Computed values

* spinel CdGa2O4 [Fd-3m]: AM05 (remark: without LO-TO splitting) ω_max(Γ) 692 1/cm
* CsSrSb2As2 [No. 6]: MACE-MPA-0 (machine-learned potential) modulus of rigidity (Hill average) 11.57 GPa, Hill-averaged Young's modulus 30.25 GPa, polycrystalline Poisson's ratio ν (Hill average) 0.307, longitudinal wave speed cL in a polycrystal 2.883 km s⁻¹, vt (polycrystal) 1.522 km s⁻¹, θD^el 156.4 K